HfO2 (Pca2_1), oxygen–zirconium defect pair (O_i–Zr_Hf) / DFT (r2SCAN) (remark: the host may rearrange around Zr_Hf–O_i(+2); the host may rearrange around O_i(+2)) / binding energy (positive if they attract) (Zr_Hf(0) + O_i(+2) → Zr_Hf–O_i(+2)) -0.02 eV